Computed values

bare Cu(111), reaction HfCpCl3 → HfCl3* + C5H5* (HfCpCl3 = trichloro(cyclopentadienyl)hafnium) at a full inhibitor layer of butanethiol (bound by BuSH → C4H9S* + ½ H2; 6.1 per nm²), 1.48 nm² cell | rev-vdW-DF2//r2SCAN+rVV10 (remark: not checked against measurements; a surface atom is drawn up, over an unknown barrier; from a constrained structure, not a true saddle; its electronic state is in doubt) | transition-state energy (relative to the separated reactants) 3.95 eV | activation barrier (from the adsorbed state) 4.30 eV | shift of the transition-state energy by the inhibitor (inhibited less uninhibited surface, each at its best site) 3.64 eV
bare Mo(110), reaction [C5H14NSi]* + Hf(NMe2)4 → NMe2* + [C5H14NSi]Hf(NMe2)3* (Hf(NMe2)4 = tetrakis(dimethylamido)hafnium) at a full inhibitor layer of (dimethylamino)trimethylsilane (bound by SiMe3(NMe2) → SiC5H14N* + ½ H2; 2.0 per nm²), 1.54 nm² cell | rev-vdW-DF2//r2SCAN+rVV10 (remark: not checked against measurements) | transition-state energy (relative to the separated reactants) 2.04 eV | activation barrier (from the adsorbed state) 2.54 eV | reaction energy (from the separated reactants to the adsorbed products) 0.03 eV